{"formula": "amorphous-phase InGaZnO4", "case": "O atom (bonded to 2 In and 1 Ga; 2.82 Å from the defect) at an O vacancy holding one H (charge +1; as H on metal; the missing O was bonded to 1 In, 1 Ga and 1 Zn; nearest metals Ga at 1.8 Å, Zn at 2.1 Å, In at 2.4 Å, Zn at 3.0 Å and Ga at 3.5 Å)", "xc": "LAK on r2SCAN geometries", "remark": "such values missed their lab check; a learned potential made the glass; includes a lasting rearrangement of the glass", "nuclear quadrupole coupling constant C_Q of ¹⁷O [MHz]": 4.37}
{"formula": "a-InGaO (In:Ga = 3:1)", "case": "O atom (bonded to 4 In; to 3 In without the defect; 3.33 Å from the defect) at an O vacancy (charge +2; the missing O was bonded to 3 In and 1 Ga; nearest metals In at 2.4 Å, In at 2.4 Å, In at 2.7 Å, Ga at 3.0 Å and Ga at 3.5 Å)", "xc": "r2SCAN", "remark": "such values missed their lab check; a learned potential made the glass; includes a lasting rearrangement of the glass; the sign means little, as η is near 1", "nuclear quadrupole coupling constant C_Q of ¹⁷O [MHz]": -2.81, "quadrupolar asymmetry parameter ηQ": 0.94}
{"formula": "a-InGaO (In:Ga = 1:1)", "case": "O atom (bonded to 1 In and 2 Ga; 3.16 Å from the defect) at interstitial H (charge -1; as a hydroxyl; nearest metals In at 2.6 Å, In at 2.7 Å, Ga at 2.8 Å, In at 2.8 Å and In at 3.0 Å)", "xc": "LAK on r2SCAN geometries", "remark": "such values missed their lab check; a learned potential made the glass; the structure isn't a minimum in HSE06; metals trap two of the electrons, and in HSE06 such forms are almost never as stable as charge +1; includes a lasting rearrangement of the glass", "nuclear quadrupole coupling constant C_Q of ¹⁷O [MHz]": 4.34}
{"formula": "amorphous InGaZnO_x (In/Ga/Zn molar ratio 4/2/3)", "case": "O atom (bonded to 2 In and 1 Ga; 2.89 Å from the defect) at an O vacancy holding one H (charge -1; as H on metal; the missing O was bonded to 3 In; nearest metals In at 1.7 Å, In at 2.1 Å, In at 2.3 Å, Ga at 3.0 Å and Zn at 3.1 Å)", "xc": "LAK on r2SCAN geometries", "remark": "such values missed their lab check; a learned potential made the glass; it may ionize in a larger cell; metals trap two of the electrons, and in HSE06 such forms are almost never as stable as charge +1", "nuclear quadrupole coupling constant C_Q of ¹⁷O [MHz]": 5.01}
{"formula": "amorphous In-Ga-Zn oxide (In:Ga:Zn = 5:1:3)", "case": "O atom (bonded to 2 In and 2 Zn; 2.70 Å from the defect) at interstitial H (charge -1; as H on metal; nearest metals Zn at 1.7 Å, In at 2.0 Å, In at 3.0 Å, Zn at 3.1 Å and In at 3.5 Å)", "xc": "LAK on r2SCAN geometries", "remark": "such values missed their lab check; a learned potential made the glass; usually not the lowest form at this charge", "nuclear quadrupole coupling constant C_Q of ¹⁷O [MHz]": 3.42}
{"formula": "amorphous InGaZnO_x (In/Ga/Zn molar ratio 1/3/2)", "case": "O atom (bonded to 1 In and 3 Ga at 1.94 to 2.23 Å), pristine, quenched model 3", "xc": "LAK on r2SCAN geometries", "remark": "such values missed their lab check; a learned potential made the glass; the sign means little, as η is near 1", "nuclear quadrupole coupling constant C_Q of ¹⁷O [MHz]": -1.79}
{"formula": "amorphous InGaZnO_x (In/Ga/Zn molar ratio 3/1/1)", "case": "O atom (bonded to 2 In, 1 Ga and 1 Zn at 1.92 to 2.21 Å), pristine, quenched model 2", "xc": "r2SCAN", "remark": "such values missed their lab check; a learned potential made the glass", "nuclear quadrupole coupling constant C_Q of ¹⁷O [MHz]": -2.31, "quadrupolar asymmetry parameter ηQ": 0.62}
{"formula": "amorphous In-Zn oxide (In:Zn = 1:1)", "case": "O atom (bonded to 3 In and 1 Zn; 2.37 Å from the defect) at an O vacancy holding one H (charge -1; as H on metal; the missing O was bonded to 3 In and 1 Zn; nearest metals In at 1.7 Å, In at 2.3 Å, In at 2.5 Å, In at 2.5 Å and Zn at 3.5 Å)", "xc": "LAK on r2SCAN geometries", "remark": "such values missed their lab check; a learned potential made the glass; it may ionize in a larger cell; metals trap two of the electrons, and in HSE06 such forms are almost never as stable as charge +1", "nuclear quadrupole coupling constant C_Q of ¹⁷O [MHz]": -2.49}
{"formula": "a-GaZnO (Ga:Zn = 1:2)", "case": "O atom (bonded to 4 Zn; 3.59 Å from the defect) at an O vacancy holding two H (charge +2; as one H on metal and a hydroxyl; the missing O was bonded to 1 Ga and 3 Zn; nearest metals Ga at 1.9 Å, Zn at 1.9 Å, Zn at 2.1 Å, Zn at 2.8 Å and Zn at 3.3 Å)", "xc": "r2SCAN", "remark": "such values missed their lab check; a learned potential made the glass", "nuclear quadrupole coupling constant C_Q of ¹⁷O [MHz]": 1.79, "quadrupolar asymmetry parameter ηQ": 0.72}
{"formula": "a-InZnO (In:Zn = 1:2)", "case": "O atom (bonded to 1 In and 3 Zn at 1.95 to 2.21 Å), pristine, quenched model 2", "xc": "r2SCAN with semicore states", "remark": "such values missed their lab check; a learned potential made the glass", "nuclear quadrupole coupling constant C_Q of ¹⁷O [MHz]": -2.86}
{"formula": "a-GaZnO (Ga:Zn = 1:5)", "case": "O atom (bonded to 1 Ga and 3 Zn; 3.82 Å from the defect) at interstitial H (charge +1; as a hydroxyl; nearest metals Zn at 2.3 Å, Zn at 2.4 Å, Zn at 2.5 Å, Zn at 2.7 Å and Zn at 3.0 Å)", "xc": "r2SCAN", "remark": "such values missed their lab check; a learned potential made the glass", "nuclear quadrupole coupling constant C_Q of ¹⁷O [MHz]": 3.39, "quadrupolar asymmetry parameter ηQ": 0.69}
{"formula": "amorphous InGaZnO_x (In/Ga/Zn molar ratio 2/2/1)", "case": "O atom (bonded to 1 In and 2 Ga at 1.83 to 2.19 Å), pristine, quenched model 6", "xc": "HSE06 on r2SCAN geometries", "remark": "such values missed their lab check; a learned potential made the glass; the sign means little, as η is near 1", "nuclear quadrupole coupling constant C_Q of ¹⁷O [MHz]": -2.58}
{"formula": "amorphous In-Zn oxide (In:Zn = 1:3)", "case": "O atom (bonded to 4 Zn; 3.68 Å from the defect) at interstitial H (charge -1; as a hydroxyl; nearest metals Zn at 2.4 Å, Zn at 2.5 Å, Zn at 2.6 Å, Zn at 2.6 Å and Zn at 2.7 Å)", "xc": "r2SCAN", "remark": "such values missed their lab check; a learned potential made the glass; it may ionize in a larger cell; metals trap two of the electrons, and in HSE06 such forms are almost never as stable as charge +1", "nuclear quadrupole coupling constant C_Q of ¹⁷O [MHz]": 3.39, "quadrupolar asymmetry parameter ηQ": 0.23}
{"formula": "amorphous InGaZnO_x (In/Ga/Zn molar ratio 4/1/1)", "case": "O atom (bonded to 3 In and 1 Ga at 1.92 to 2.44 Å), pristine, quenched model 2", "xc": "r2SCAN", "remark": "such values missed their lab check; a learned potential made the glass", "nuclear quadrupole coupling constant C_Q of ¹⁷O [MHz]": -1.97, "quadrupolar asymmetry parameter ηQ": 0.65}
{"formula": "amorphous In2O3", "case": "O atom (neighbours In at 2.09 Å (which has 5 O), In at 2.13 Å (6 O), In at 2.13 Å (5 O), In at 2.58 Å (6 O); 2.78 Å from the defect) at an O vacancy holding two H (charge 0; as two H on metals; the missing O was bonded to 4 In; nearest metals In at 2.0 Å, In at 2.2 Å, In at 2.3 Å, In at 2.6 Å and In at 3.7 Å)", "xc": "HSE06 on r2SCAN geometries", "remark": "such values missed their lab check; a learned potential made the glass; the sign means little, as η is near 1", "nuclear quadrupole coupling constant C_Q of ¹⁷O [MHz]": 3.64, "quadrupolar asymmetry parameter ηQ": 0.95}
{"formula": "amorphous InGaZnO_x (In/Ga/Zn molar ratio 3/2/1)", "case": "O atom (bonded to 3 In and 1 Ga; 2.49 Å from the defect) at an O vacancy holding one H (charge -1; as H on metal; the missing O was bonded to 2 In and 2 Ga; nearest metals Ga at 2.0 Å, In at 2.1 Å, In at 2.2 Å, Ga at 2.2 Å and In at 3.5 Å)", "xc": "HSE06 on r2SCAN geometries", "remark": "such values missed their lab check; a learned potential made the glass; metals trap two of the electrons, and in HSE06 such forms are almost never as stable as charge +1", "nuclear quadrupole coupling constant C_Q of ¹⁷O [MHz]": -3.66}